Q: What does r²SCAN give for tetragonal Hf4Fe3Zn in P4/mmm?
A: The C11 is 244 GPa, the C12 is 82.2 GPa, the C13 is 86.9 GPa, the C33 is 238 GPa, the C44 is 61.1 GPa and the C66 is 69.2 GPa.

Task: estimate the r²SCAN result for Ba2PdSn3 in Fmmm.
Answer: C11 95.0 GPa, C12 21.8 GPa, C13 41.8 GPa, C22 53.0 GPa, C23 19.9 GPa and C33 95.4 GPa

Task: estimate the r²SCAN result for monoclinic La2AuSn2 in C2/m.
Answer: C11 116 GPa, C12 49.9 GPa, C13 33.3 GPa, C22 114 GPa, C23 52.4 GPa and C33 120 GPa

Q: What does r²SCAN give for EuZnAsF in P4/nmm?
A: The C11 is 131 GPa, the C12 is 30.2 GPa, the C13 is 40.8 GPa, the C33 is 81.3 GPa, the C44 is 37.1 GPa and the C66 is 26.9 GPa.

Q: What does r²SCAN give for monoclinic Tm2Mo3Si4 in P21/c?
A: The C44 is 105 GPa, the C55 is 104 GPa, the C66 is 127 GPa, the C15 is 1.3 GPa, the C25 is -10.5 GPa and the C35 is 5.4 GPa.

Task: estimate the r²SCAN result for Er2S3 in Pnma.
Answer: C44 57.7 GPa, C55 48.4 GPa and C66 44.7 GPa

Task: estimate the r²SCAN result for orthorhombic CaIr2B2 in Fddd.
Answer: C11 214 GPa, C12 151 GPa, C13 183 GPa, C22 319 GPa, C23 113 GPa and C33 266 GPa

Task: estimate the r2SCAN+U result for perovskite CeScO3.
Answer: C11 269 GPa, C12 109 GPa, C13 129 GPa, C22 267 GPa, C23 113 GPa and C33 285 GPa

Q: What does r2SCAN+U give for LiLa2FeO6 in R-3?
A: The C15 is 10.9 GPa.

Task: estimate the r²SCAN result for monoclinic PtAg4Au3 in C2/m.
Answer: C11 199 GPa, C12 111 GPa, C13 102 GPa, C22 164 GPa, C23 138 GPa and C33 185 GPa

Q: What does r²SCAN give for BaMg2GeSi in I4mm?
A: The C11 is 112 GPa, the C12 is 18.2 GPa, the C13 is 29.1 GPa, the C33 is 81.1 GPa, the C44 is 52.0 GPa and the C66 is 38.2 GPa.

Task: estimate the r²SCAN result for monoclinic LiScSi2O6 in C2/c.
Answer: C46 -4.9 GPa

Q: What does r2SCAN+U give for monoclinic NiV2O6 in C2/m?
A: The C44 is 59.9 GPa, the C55 is 56.4 GPa, the C66 is 56.9 GPa, the C15 is -14.4 GPa, the C25 is -47.4 GPa and the C35 is -50.0 GPa.

Q: What does r2SCAN+rVV10 give for monoclinic Cu(O2)F3 in P2/m?
A: The C11 is 215 GPa, the C12 is 19.3 GPa, the C13 is 12.2 GPa, the C22 is 132 GPa, the C23 is 14.8 GPa and the C33 is 27.0 GPa.

Task: estimate the r²SCAN result for orthorhombic TaCoIrPt in Pmmm.
Answer: C44 168 GPa, C55 219 GPa and C66 168 GPa

Q: What does r²SCAN give for rhombohedral Ag4InF8 in R-3m (remark: elastically unstable)?
A: The C11 is 20.4 GPa, the C12 is 28.9 GPa, the C13 is 22.6 GPa, the C33 is 53.8 GPa, the C44 is 1.6 GPa and the C14 is 9.3 GPa.

Task: estimate the r²SCAN result for orthorhombic Tb5Ni2In4 in Pbam.
Answer: C44 44.8 GPa, C55 52.8 GPa and C66 42.1 GPa

Q: What does r²SCAN give for monoclinic GdTa4O12 in Pm?
A: The C11 is 188 GPa, the C12 is 59.9 GPa, the C13 is 73.4 GPa, the C22 is 245 GPa, the C23 is 69.6 GPa and the C33 is 212 GPa.

Q: What does r²SCAN give for Na2Ba2SrAl4F20 in P21/c?
A: The C44 is 32.9 GPa, the C55 is 21.6 GPa, the C66 is 25.4 GPa, the C15 is 3.4 GPa, the C25 is -1.8 GPa and the C35 is 0.2 GPa.

Q: What does r²SCAN give for monoclinic Y2Cu2In3 in C2/m?
A: The C46 is -4.8 GPa.

Q: What does r2SCAN+rVV10 give for Na4Ge2Te5 in P-1?
A: The C11 is 31.1 GPa, the C12 is 12.7 GPa, the C13 is 11.5 GPa, the C22 is 40.3 GPa, the C23 is 11.2 GPa and the C33 is 39.5 GPa.

Task: estimate the r²SCAN result for tetragonal ZnAl2S4 in I-42m.
Answer: C11 80.8 GPa, C12 51.4 GPa, C13 35.2 GPa, C33 76.5 GPa, C44 39.0 GPa and C66 57.4 GPa

Task: estimate the r2SCAN+rVV10 result for triclinic C16H12O in P-1.
Answer: C45 0.0 GPa, C46 0.1 GPa and C56 -0.8 GPa

Q: What does r²SCAN give for hexagonal Y3Ru3Ge2Si in P-62m?
A: The C11 is 225 GPa, the C12 is 97.5 GPa, the C13 is 91.8 GPa, the C33 is 204 GPa and the C44 is 101 GPa.